DFT results

With r2SCAN with half a core hole, we obtain for an O atom (neighbours Ga at 1.79 Å (which has 4 O), Zn at 1.91 Å (4 O), Zn at 1.96 Å (4 O)) in InGaZnO4 (amorphous, low density, 5.24 g/cm³) (no defects, quench #1, broadening = 1 eV, energy calibrated to expt. ZnO peak) (remark: not checked against measurements; a learned potential made the glass) a peak cross-section of the O K-edge absorption (1st of 2 peaks) of 0.90 Mb and a peak cross-section of the O K-edge absorption (2nd of 2 peaks) of 1.31 Mb. With r2SCAN with a full core hole, we obtain for an O atom (neighbours Ga at 1.92 Å (which has 4 O), Zn at 2.16 Å (4 O), In at 2.20 Å (5 O), In at 2.25 Å (5 O)) in amorphous 5:1:6 indium-gallium-zinc oxide (no defects, quench #2, broadening = 1 eV, energy calibrated to expt. ZnO peak) (remark: not checked against measurements; a learned potential made the glass) a peak cross-section of the O K-edge absorption (the only peak) of 1.31 Mb. Calculations on an O atom (neighbours Ga at 1.83 Å (which has 4 O), Zn at 1.94 Å (4 O), Zn at 1.94 Å (5 O)) in amorphous 1:1:2 indium-gallium-zinc oxide (no defects, quench #4, broadening = 1 eV, energy calibrated to expt. ZnO peak) with LAK with a full core hole on r2SCAN geometries (remark: not checked against measurements; a learned potential made the glass) yield a peak cross-section of the O K-edge absorption (1st of 4 peaks) of 0.99 Mb, a peak cross-section of the O K-edge absorption (2nd of 4 peaks) of 1.00 Mb, a peak cross-section of the O K-edge absorption (3rd of 4 peaks) of 0.79 Mb and a peak cross-section of the O K-edge absorption (4th of 4 peaks) of 0.40 Mb. Calculations on an O atom (neighbours In at 2.08 Å (which has 5 O), In at 2.16 Å (6 O), In at 2.19 Å (5 O), In at 2.33 Å (6 O); 2.54 Å from the defect) at an O vacancy (charge 0; the missing O was bonded to 3 In and 1 Zn; nearest metals Zn at 1.6 Å, In at 2.0 Å, In at 2.2 Å, In at 2.4 Å and In at 3.6 Å) in amorphous 5:1:3 indium-gallium-zinc oxide (broadened by 1 eV, energy scale aligned to the experimental peak of ZnO) with r2SCAN with half a core hole (remark: not checked against measurements; a learned potential made the glass; it may ionize in a larger cell) yield a peak cross-section of the O K-edge absorption (1st of 3 peaks) of 0.99 Mb, a peak cross-section of the O K-edge absorption (2nd of 3 peaks) of 0.83 Mb and a peak cross-section of the O K-edge absorption (3rd of 3 peaks) of 0.76 Mb. Calculations on an O atom (neighbours Zn at 1.97 Å (which has 4 O), Zn at 1.99 Å (5 O), Zn at 2.00 Å (4 O), Ga at 2.04 Å (5 O)) in amorphous 3:1:2 indium-gallium-zinc oxide (no defects, quench #2, broadening = 1 eV, energy calibrated to expt. ZnO peak) with LAK with a full core hole on r2SCAN geometries (remark: not checked against measurements; a learned potential made the glass) yield a peak cross-section of the O K-edge absorption (1st of 4 peaks) of 1.00 Mb, a peak cross-section of the O K-edge absorption (2nd of 4 peaks) of 0.94 Mb, a peak cross-section of the O K-edge absorption (3rd of 4 peaks) of 0.84 Mb and a peak cross-section of the O K-edge absorption (4th of 4 peaks) of 0.40 Mb. Calculations on an O atom (neighbours In at 2.14 Å (which has 5 O), In at 2.19 Å (6 O), In at 2.23 Å (6 O), In at 2.26 Å (6 O); 2.36 Å from the defect) at an O vacancy (charge +2; the missing O was bonded to 2 In and 1 Ga; nearest metals In at 2.1 Å, Ga at 2.5 Å, In at 2.6 Å, In at 3.2 Å and In at 3.3 Å) in amorphous indium-gallium oxide (1:1 In:Ga) (broadened by 1 eV, energy scale aligned to the experimental peak of ZnO) with r2SCAN with half a core hole (remark: not checked against measurements; a learned potential made the glass; includes a lasting rearrangement of the glass) yield a peak cross-section of the O K-edge absorption (1st of 3 peaks) of 1.64 Mb, a peak cross-section of the O K-edge absorption (2nd of 3 peaks) of 0.80 Mb and a peak cross-section of the O K-edge absorption (3rd of 3 peaks) of 0.67 Mb. With r2SCAN with a full core hole, we obtain for an O atom (neighbours Ga at 1.94 Å (which has 5 O), Ga at 2.00 Å (5 O), In at 2.18 Å (5 O), In at 2.22 Å (6 O)) in amorphous 4:2:3 indium-gallium-zinc oxide (no defects, quench #1, broadening = 1 eV, energy calibrated to expt. ZnO peak) (remark: not checked against measurements; a learned potential made the glass) a peak cross-section of the O K-edge absorption (1st of 4 peaks) of 0.87 Mb, a peak cross-section of the O K-edge absorption (2nd of 4 peaks) of 0.84 Mb, a peak cross-section of the O K-edge absorption (3rd of 4 peaks) of 0.86 Mb and a peak cross-section of the O K-edge absorption (4th of 4 peaks) of 0.35 Mb. With r2SCAN with a full core hole, we obtain for an O atom (neighbours Ga at 1.83 Å (which has 4 O), Zn at 1.93 Å (4 O), In at 2.22 Å (6 O)) in amorphous 1:1:4 indium-gallium-zinc oxide (no defects, quench #4, broadening = 1 eV, energy calibrated to expt. ZnO peak) (remark: not checked against measurements; a learned potential made the glass) a peak cross-section of the O K-edge absorption (1st of 3 peaks) of 0.86 Mb, a peak cross-section of the O K-edge absorption (2nd of 3 peaks) of 0.93 Mb and a peak cross-section of the O K-edge absorption (3rd of 3 peaks) of 0.72 Mb.